{"formula": "SrLuCuS3", "sg": "Cmcm", "xc": "r²SCAN+rVV10", "incompressibility [GPa]": 67}
{"formula": "ZnSc2O4", "sg": "Fd-3m", "xc": "DFT-r2SCAN", "incompressibility [GPa]": 165}
{"formula": "V2NiAs3", "sg": "C2/m", "xc": "DFT-r2SCAN", "incompressibility [GPa]": 113}
{"formula": "NaVO2F2", "sg": "P2/c", "xc": "DFT-r2SCAN", "incompressibility [GPa]": 52}
{"formula": "LaPr3Ga4O12", "sg": "Pm", "xc": "DFT-r2SCAN", "incompressibility [GPa]": 181}
{"formula": "SrNi2V2O8", "sg": "I41cd", "xc": "r²SCAN+U", "incompressibility [GPa]": 99}
{"formula": "NaIn2Sn3", "sg": "P-3m1", "xc": "r²SCAN+rVV10", "incompressibility [GPa]": 45}
{"formula": "MnRuSn", "sg": "C2/m", "xc": "DFT-r2SCAN", "incompressibility [GPa]": 147}
{"formula": "MnCo3", "sg": "Fm-3m", "xc": "DFT-r2SCAN", "incompressibility [GPa]": 186}
{"formula": "YHf3N4", "sg": "P63/mmc", "xc": "DFT-r2SCAN", "incompressibility [GPa]": 243}
{"formula": "CaSmMgNbO6", "sg": "Pc", "xc": "DFT-r2SCAN", "incompressibility [GPa]": 158}
{"formula": "La2ThSe5", "sg": "Pnma", "xc": "DFT-r2SCAN", "incompressibility [GPa]": 62}
{"formula": "Mo3Si", "sg": "P42/nbc", "xc": "DFT-r2SCAN", "incompressibility [GPa]": 257}
{"formula": "Na4FeO3", "sg": "Cc", "xc": "r²SCAN+U", "incompressibility [GPa]": 51}
{"formula": "V2SiO5", "sg": "P-1", "xc": "DFT-r2SCAN", "incompressibility [GPa]": 159}
{"formula": "Sc5P3", "sg": "P63/mcm", "xc": "DFT-r2SCAN", "incompressibility [GPa]": 105}